{"compound": "tetragonal ordered Sr2Ir2Al0.5Ga0.5Si", "space_group": "I4mm", "method": "TPSS", "calculated band gap [eV]": 0.00}
{"compound": "tetragonal ordered Mg0.5Zn0.5Sr", "space_group": "P4/mmm", "method": "DFT (PBEsol)", "calculated band gap [eV]": 0.00}